AlCCrY2 (P4/mmm) by DFT (r2SCAN) → 2p-projected electron count per C site in the occupied bands 3.4, barycentre of the filled part of the C 2p band referenced to the Fermi energy -3.08 eV
La5Pt4AuAl15 (I4mm) by DFT (r2SCAN) → 5d-projected electron count per La site in the occupied bands 2.2, barycentre of the filled part of the La 5d band referenced to the Fermi energy -2.13 eV, 4f-projected electron count per La site in the occupied bands 0.1, barycentre of the filled part of the La 4f band referenced to the Fermi energy -1.63 eV, 5d-projected electron count per Pt site in the occupied bands 9.0, barycentre of the filled part of the Pt 5d band referenced to the Fermi energy -3.81 eV
yavapaiite (potassium iron(III) sulfate) by r²SCAN+U → 3p-projected electron count per K site in the occupied bands 6.0, potassium 3p band centre (filled states only, valence band top at zero) -10.66 eV, 3d-projected electron count per Fe site in the occupied bands 5.6, iron 3d band centre (filled states only, valence band top at zero) -5.90 eV, 3p-projected electron count per S site in the occupied bands 1.2, sulfur 3p band centre (filled states only, valence band top at zero) -6.11 eV
C5H6ClN3O2 (P-1) by r²SCAN+rVV10 → 2p-projected electron count per C site in the occupied bands 2.7, carbon 2p band centre (filled states only, valence band top at zero) -5.25 eV, 1s-projected electron count per H site in the occupied bands 0.7, hydrogen 1s band centre (filled states only, valence band top at zero) -5.16 eV, 2p-projected electron count per O site in the occupied bands 4.4, oxygen 2p band centre (filled states only, valence band top at zero) -3.38 eV